DFT results

HSE06 run on CrPSe₄, freestanding sheet, +6% in-plane biaxial strain finished: CBM depth below vacuum = 4.96 eV
PBE run on Y2Se3, sheet finished: CBM depth below vacuum = 4.56 eV
r²SCAN run on MnSb₂F₁₂, freestanding sheet, uniaxially strained in-plane by -0.75%, normal to a shortest lattice vector finished: CBM depth below vacuum = 5.63 eV
HSE06+D3(BJ) run on CdBi2Se4, sheet finished: CBM depth below vacuum = 4.72 eV